compound  space group  method  remark  mixing energy relative to K2CaCdSb2 and K2CaCdBi2 in the P-4m2 structure [meV/atom]
K2CaCdBiSb  I212121  DFT (LDA)  doubtful: it includes the strain energy of another functional's geometry  1.010